DFT results

rev-vdW-DF2 with HSE06 band edges gives Hf on Al's site in GaAl7N8 [Cm] (an ordered alloy, on the 4b site with 4 N neighbours at a mean 1.89 Å, with the pure elements as reservoirs) (remark: not checked against measurements) a formation energy with Fermi level in mid gap of 0.74 eV and a most stable charge with Fermi level in mid gap of 1 e.

r2SCAN with HSE06 band edges gives Se on N's site in Si2ON2 [Cmc21] (with the pure elements as reservoirs) (remark: not converged with the cell's size; not checked against measurements) a formation energy with Fermi level in mid gap of 4.98 eV and a most stable charge with Fermi level in mid gap of 1 e.

hybrid DFT (HSE06) gives K at an interstitial site in quartz (SiO2) [P3221] (chemical potentials referenced to the elemental phases) (remark: a lower state may be missing; not checked against measurements) a formation energy with Fermi level in mid gap of 0.27 eV, a most stable charge with Fermi level in mid gap of 1 e and a formation energy with Fermi level at valence band top (charge +1) of -3.64 eV.

hybrid DFT (HSE06) predicts that La substituting for Al in MgAl2O4 spinel (chemical potentials referenced to the elemental phases) (remark: a hybrid suits this metal reservoir poorly; not checked against measurements) has a formation energy with Fermi level in mid gap of 3.14 eV, a most stable charge with Fermi level in mid gap of 0.00 e, a formation energy with Fermi level at valence band top (charge +1) of 2.62 eV and a formation energy with Fermi level at valence band top (charge 0) of 3.14 eV.

r2SCAN with HSE06 band edges predicts that Zr on Al's site in YAl3N4 [Cm] (an ordered alloy, on the 2a site with 4 N neighbours at a mean 1.95 Å, with the pure elements as reservoirs) (remark: not checked against measurements) has a formation energy with Fermi level in mid gap of -1.01 eV and a most stable charge with Fermi level in mid gap of 1 e.

rev-vdW-DF2 with HSE06 band edges gives C substituting for O in hexagonal La2O3 [P-3m1] (1a site coordinated by 6 La and 6 O, average neighbour distance 2.94 Å, with elemental reservoirs) (remark: not checked against measurements) a formation energy with Fermi level in mid gap of 8.27 eV and a most stable charge with Fermi level in mid gap of 2 e.

rev-vdW-DF2 with HSE06 band edges gives Mg substituting for Si in zinc-blende Ge0.5Si0.5 (chemical potentials referenced to the elemental phases) (remark: not checked against measurements) a formation energy with Fermi level in mid gap of 1.70 eV and a most stable charge with Fermi level in mid gap of -2 e.

hybrid DFT (HSE06) gives Si on Al's site in α-Al2O3 [R-3c] (with the pure elements as reservoirs) (remark: not checked against measurements) a formation energy with Fermi level in mid gap of 2.02 eV, a most stable charge with Fermi level in mid gap of 1 e, a formation energy with Fermi level at valence band top (charge +1) of -2.04 eV and a formation energy with Fermi level at valence band top (charge -1) of 12.39 eV.

hybrid DFT (HSE06) predicts that F at an interstitial site in bixbyite Dy2O3 (chemical potentials referenced to the elemental phases) (remark: a lower state may be missing; the guest's 4f shell is frozen; not checked against measurements) has a formation energy with Fermi level in mid gap of -3.25 eV, a most stable charge with Fermi level in mid gap of -1 e, a formation energy with Fermi level at valence band top (charge 0) of -1.02 eV and a formation energy with Fermi level at valence band top (charge -1) of -0.52 eV.

rev-vdW-DF2 with HSE06 band edges predicts that Pb substituting for Ge in ordered Ge0.25Si0.75 [P-4m2] (ordered alloy, elemental reference states for all atomic chemical potentials) (remark: not checked against measurements) has a formation energy with Fermi level in mid gap of 1.51 eV and a most stable charge with Fermi level in mid gap of 0.00 e.

rev-vdW-DF2 with HSE06 band edges predicts that Hf substituting for Al in AlAs (chemical potentials referenced to the elemental phases) (remark: not checked against measurements) has a formation energy with Fermi level in mid gap of 1.03 eV and a most stable charge with Fermi level in mid gap of 1 e.

hybrid DFT (HSE06) gives Na substituting for Ga in α-Ga2O3 [R-3c] (chemical potentials referenced to the elemental phases) (remark: not checked against measurements) a formation energy with Fermi level in mid gap of 3.78 eV, a most stable charge with Fermi level in mid gap of -2 e, a formation energy with Fermi level at valence band top (charge +4) of 3.50 eV, a formation energy with Fermi level at valence band top (charge +2) of 4.31 eV, a formation energy with Fermi level at valence band top (charge +1) of 5.03 eV and a formation energy with Fermi level at valence band top (charge 0) of 5.89 eV.

rev-vdW-DF2 with HSE06 band edges predicts that O substituting for N in Al7BN8 [Cm] (ordered alloy, substitution at a 2a site surrounded by 1 boron and 3 aluminum atoms on average 1.83 Å away, atoms exchanged with the pure elemental phases) (remark: a lower state may be missing; not checked against measurements) has a formation energy with Fermi level in mid gap of -2.79 eV and a most stable charge with Fermi level in mid gap of 1 e.

r2SCAN with HSE06 band edges predicts that vanadium (V, which isn't a vacancy) on Y's site in cubic Y2O3 [Ia-3] (on the 24d site with 6 O neighbours at a mean 2.28 Å, with the pure elements as reservoirs) (remark: not checked against measurements) has a formation energy with Fermi level in mid gap of 3.82 eV and a most stable charge with Fermi level in mid gap of 1 e.

hybrid DFT (HSE06) gives Co at an interstitial site in GeAsSe [Pnna] (chemical potentials referenced to the elemental phases) (remark: a lower state may be missing; a hybrid suits this metal reservoir poorly; not checked against measurements) a formation energy with Fermi level in mid gap of 0.32 eV, a most stable charge with Fermi level in mid gap of 1 e, a formation energy with Fermi level at valence band top (charge +2) of -1.70 eV, a formation energy with Fermi level at valence band top (charge +1) of -0.84 eV and a formation energy with Fermi level at valence band top (charge -1) of 3.13 eV.

rev-vdW-DF2 with HSE06 band edges predicts that P substituting for Ti in tetragonal perovskite PbTiO3 (chemical potentials referenced to the elemental phases) (remark: not checked against measurements) has a formation energy with Fermi level in mid gap of 3.96 eV and a most stable charge with Fermi level in mid gap of 1 e.

hybrid DFT (HSE06) gives Mg substituting for In in ZnInGaO4 [R3m] (chemical potentials referenced to the elemental phases) (remark: not checked against measurements) a formation energy with Fermi level in mid gap of -0.68 eV, a most stable charge with Fermi level in mid gap of -1 e, a formation energy with Fermi level at valence band top (charge +1) of -0.12 eV and a formation energy with Fermi level at valence band top (charge -1) of 0.83 eV.

hybrid DFT (HSE06) predicts that Si at an interstitial site in wurtzite BeO (chemical potentials referenced to the elemental phases) (remark: a lower state may be missing; not checked against measurements) has a formation energy with Fermi level in mid gap of 10.15 eV, a most stable charge with Fermi level in mid gap of 2 e, a formation energy with Fermi level at valence band top (charge +4) of -6.97 eV, a formation energy with Fermi level at valence band top (charge +2) of 0.58 eV, a formation energy with Fermi level at valence band top (charge 0) of 12.80 eV and a formation energy with Fermi level at valence band top (charge -1) of 19.38 eV.

hybrid DFT (HSE06) gives Cu at an interstitial site in ferroelectric orthorhombic HfO2 (chemical potentials referenced to the elemental phases) (remark: a lower state may be missing; not checked against measurements) a formation energy with Fermi level in mid gap of 3.57 eV, a most stable charge with Fermi level in mid gap of 1 e, a formation energy with Fermi level at valence band top (charge +3) of -1.84 eV, a formation energy with Fermi level at valence band top (charge +2) of -1.53 eV, a formation energy with Fermi level at valence band top (charge +1) of 0.53 eV and a formation energy with Fermi level at valence band top (charge -1) of 10.07 eV.

hybrid DFT (HSE06) gives Hf substituting for In in ordered In0.75Al0.25As [P-43m] (ordered alloy, elemental reference states for all atomic chemical potentials) (remark: a hybrid suits this metal reservoir poorly; not checked against measurements) a formation energy with Fermi level in mid gap of -0.26 eV, a most stable charge with Fermi level in mid gap of 1 e and a formation energy with Fermi level at valence band top (charge +1) of -0.78 eV.

hybrid DFT (HSE06) predicts that Pb substituting for Si in 4H-SiC (Wyckoff position 2b, coordinated by 4 C at an average distance of 1.89 Å, chemical potentials referenced to the elemental phases (Δμ_i = 0)) (remark: not checked against measurements) has a formation energy with Fermi level in mid gap of 4.91 eV, a most stable charge with Fermi level in mid gap of 0.00 e and a formation energy with Fermi level at valence band top (charge 0) of 4.91 eV.

rev-vdW-DF2 with HSE06 band edges predicts that a substitutional Mg atom in C [Fd-3m] (chemical potentials referenced to the elemental phases) (remark: not converged with the cell's size; not checked against measurements) has a formation energy with Fermi level in mid gap of 10.76 eV and a most stable charge with Fermi level in mid gap of -1 e.

hybrid DFT (HSE06) gives Gd substituting for Zr in ordered Hf0.5Zr0.5O2 [P21] (ordered alloy, elemental reference states for all atomic chemical potentials) (remark: a hybrid suits this metal reservoir poorly; the guest's 4f shell is frozen; not checked against measurements) a formation energy with Fermi level in mid gap of 0.98 eV, a most stable charge with Fermi level in mid gap of -1 e, a formation energy with Fermi level at valence band top (charge +1) of 2.25 eV and a formation energy with Fermi level at valence band top (charge -1) of 3.86 eV.

rev-vdW-DF2 with HSE06 band edges predicts that Mo at an interstitial site in h-BN (chemical potentials referenced to the elemental phases) (remark: a lower state may be missing; not checked against measurements) has a formation energy with Fermi level in mid gap of 4.76 eV and a most stable charge with Fermi level in mid gap of 0.00 e.

hybrid DFT (HSE06) predicts that Ti substituting for Ta in Ta3N5 [Cmcm] (Wyckoff position 4c, 6-fold coordinated by N, mean distance 2.08 Å, elemental reservoirs) (remark: a hybrid suits this metal reservoir poorly; not checked against measurements) has a formation energy with Fermi level in mid gap of 0.39 eV, a most stable charge with Fermi level in mid gap of -1 e, a formation energy with Fermi level at valence band top (charge +3) of -2.43 eV and a formation energy with Fermi level at valence band top (charge -1) of 1.53 eV.

rev-vdW-DF2 with HSE06 band edges predicts that interstitial Ru in 3R-MoS2 [R3m] (with the pure elements as reservoirs) (remark: a lower state may be missing; not checked against measurements) has a formation energy with Fermi level in mid gap of 2.59 eV and a most stable charge with Fermi level in mid gap of 0.00 e.

r2SCAN with HSE06 band edges predicts that Ta at an interstitial site in WO3 [P21/c] (chemical potentials referenced to the elemental phases) (remark: a lower state may be missing; an unsure finite-size correction; not checked against measurements) has a formation energy with Fermi level in mid gap of -9.28 eV and a most stable charge with Fermi level in mid gap of 5 e.

hybrid DFT (HSE06) gives Sb substituting for Cd in zinc-blende CdS (chemical potentials referenced to the elemental phases) (remark: not checked against measurements) a formation energy with Fermi level in mid gap of 1.89 eV, a most stable charge with Fermi level in mid gap of 1 e, a formation energy with Fermi level at valence band top (charge +3) of -0.03 eV, a formation energy with Fermi level at valence band top (charge +2) of 0.34 eV and a formation energy with Fermi level at valence band top (charge +1) of 0.84 eV.

r2SCAN with HSE06 band edges predicts that Cd substituting for Ga in CuAu-ordered Ga0.5Al0.5As [P-4m2] (ordered alloy, elemental reference states for all atomic chemical potentials) (remark: not checked against measurements) has a formation energy with Fermi level in mid gap of 0.79 eV and a most stable charge with Fermi level in mid gap of -1 e.

r2SCAN+rVV10 with HSE06 band edges predicts that C at an interstitial site in rhombohedral GeTe (chemical potentials referenced to the elemental phases) (remark: a lower state may be missing; not checked against measurements) has a formation energy with Fermi level in mid gap of 2.85 eV and a most stable charge with Fermi level in mid gap of -2 e.

r2SCAN+rVV10 with HSE06 band edges predicts that P substituting for Zn in ZnTe (chemical potentials referenced to the elemental phases) (remark: not checked against measurements) has a formation energy with Fermi level in mid gap of 3.34 eV and a most stable charge with Fermi level in mid gap of 0.00 e.

r2SCAN with HSE06 band edges gives P at an interstitial site in Si (chemical potentials referenced to the elemental phases) (remark: a lower state may be missing; not checked against measurements) a formation energy with Fermi level in mid gap of 3.31 eV and a most stable charge with Fermi level in mid gap of 1 e.